Calculated properties

We ran B2GP-PLYP-D3(BJ)//ωB97X-D3(BJ) on the gas-phase ion-pair formation e⁻ + AsEt2 → AsEt⁻ + C2H5⁺ + e⁻ (remark: not checked against measurements) and found that its thermodynamic threshold (T = 0 K) is 9.72 eV. When electron-attachment-induced CO loss from gas-phase RuI(CO)3 giving RuI(CO)2⁻ is calculated with B2GP-PLYP-D3(BJ)//ωB97X-D3(BJ) (remark: not checked against measurements), the thermodynamic threshold (T = 0 K) is -1.78 eV. When Cl⁺ fragment ion production via e⁻ + BCl2(OSiH3) → BCl(OSiH3) + Cl⁺ + 2e⁻ in the gas phase is calculated with PBE0-D3(BJ)//ωB97X-D3(BJ) (remark: not checked against measurements), the thermodynamic threshold (T = 0 K) is 18.03 eV. We ran PBE0-D3(BJ)//ωB97X-D3(BJ) on gas-phase negative ion formation via e⁻ + WOCl4(OH2) → WOCl3(OH2)⁻ + Cl (remark: not checked against measurements; a ground state's spin is unsure) and found that its thermodynamic threshold (T = 0 K) is 0.90 eV.